Calculated properties

crystal & space group & case & functional & remark & result \\
\hline
intermetallic MgInBi(110) & F-43m & d_slab = 9.9 Å & PET-OMAD-S (machine-learned potential) & - & γ_surf 0.44 J/m^2 \\
silver tin antimonide AgSn4Sb5 & I4/mmm & neutral antimony vacancy (next to 4 Ag and 2 Sn), cell size N_atoms = 50 & vdW-DF & - & electronic density of states near the Fermi level (within about 0.4 eV) 0.493 states/eV per atom \\
zirconium sulfide Zr5S2 & P-1 & neutral zirconium vacancy (3-fold site), in the sulfur-rich limit, using a cell of 28 atoms & DFT-PBEsol & - & defect formation enthalpy ΔHf 0.97 eV \\
hafnium zirconium vanadium nitride Hf3Zr4VN8 & R-3m & - & DFT-r2SCAN & - & unit cell dimension a 6.392 angstrom; c 15.75 angstrom \\
intermetallic AuAg8In3 & P3m1 & lithium-on-silver substitution (site 7 of 8), 1 of 32 replaced & DFT-r2SCAN & doubtful & electronic density of states near the Fermi level (within about 0.4 eV) 0.236 states/eV per atom \\
Fe3Si & P63/mmc & (0001) surface, 6.1 Å film & HSEsol & doubtful & work function 4.77 eV \\
strontium lanthanum titanium oxide SrLa3Ti4O12 & Pmm2 & - & HSE12 & - & electronic density of states near the Fermi level (within about 0.4 eV) 0.264 states/eV per atom \\
strontium platinum aluminum silicide SrPtAl2Si & I4mm & (100) surface plane, d_slab = 6.3 Å & PET-OMAD-S (machine-learned potential) & - & γ_surf 1.14 J/m^2 \\
Mg2Zn3SSe4 & Imm2 & (100) surface, 8.0 Å film & DFT (LDA) & - & electron affinity χ 3.82 eV \\
hafnium zirconium nitride HfZr2N & Immm & - & optB88-vdW & - & electronic density of states near the Fermi level (within about 0.2 eV) 0.577 states/eV per atom; average Fermi velocity 3.703 10⁵ m/s \\
intermetallic EuIn4(110) & C2/m & d_slab = 8.8 Å & DFT-PBEsol & doubtful & electronic density of states near the Fermi level (within about 0.2 eV) 0.804 states/eV per atom \\
strontium yttrium silver selenide SrYAgSe3 & P2_1/m & (001) surface plane, d_slab = 8.9 Å & DFT-PBEsol & - & γ_surf 0.41 J/m^2 \\
Mo3VSeTe7 & P3m1 & sulfur-on-tellurium substitution (site 6 of 7), 1 of 21 replaced & BEEF-vdW & - & substitution energy E_sub -1.01 eV \\
intermetallic Pt2AuCu & P6_3/mmc & zinc-on-copper substitution, with 12.5% zinc & DFT-HSE06 & - & electronic density of states near the Fermi level (within about 0.4 eV) 0.351 states/eV per atom \\
intermetallic Ni2In3 & P-3m1 & copper-on-indium substitution (11-fold site), 1 of 18 replaced & GAM & doubtful: the average over energy may be far from the value at the Fermi level itself, and can even change the other way & electronic density of states near the Fermi level (within about 0.4 eV) 0.385 states/eV per atom \\
lithium uranium nitride LiUN2 & I4_1/amd & (001) surface plane, d_slab = 8.3 Å & DFT (LDA) & - & total magnetic moment per atom 0.25 μ_B/atom \\